{"formula": "KBaFe2O6", "sg": "R-3m", "case": "neutral oxygen-site vacancy", "xc": "r²SCAN+U", "change in total supercell magnetisation on introducing a vacancy [Bohr magnetons]": 0.00}
{"formula": "P-doped SiC (8×10¹⁶ cm⁻³) under +0.6% strain", "xc": "VASP (PBEsol)", "Eb [meV]": 44.0, "⟨r²⟩^(1/2) [nm]": 2.98, "impurity freeze-out temperature [K]": 169}
{"formula": "K6Gd4O9", "sg": "P2/m", "case": "species: O2", "xc": "r²SCAN", "energy released on O2 uptake [eV per molecule]": 2.44, "O2 uptake by weight in the first reaction step [%]": 1.6}
{"formula": "PrBiO3", "sg": "P3m1", "xc": "r²SCAN", "remark": "4f moments left out", "magnetic moment per atom [μB per atom]": 0.0}
{"formula": "NV⁻ in 3C-SiC with back Sn at (0, 0, +1)% strain, 2.1% ¹³C and 2.2% ²⁹Si", "xc": "r²SCAN broken-symmetry total energies", "singlet–triplet splitting E(singlet) − E(triplet) [eV]": 0.16}
{"formula": "Zn5TeSe4", "sg": "R3m", "xc": "r²SCAN", "high-frequency dielectric constant ε∞ (r2SCAN)": 6.76}
{"formula": "LaUSe2", "sg": "R-3m", "xc": "r²SCAN", "density ρ [g/cc]": 8.16, "E_compound − E_competing phases [meV/atom]": 10, "cohesive energy (E_coh) [eV atom⁻¹]": 5.45, "DOS at the Fermi level [per eV per atom]": 0.68}
{"formula": "dreyerite (bismuth vanadate)", "xc": "r²SCAN", "ΔHf [eV atom⁻¹]": -2.1}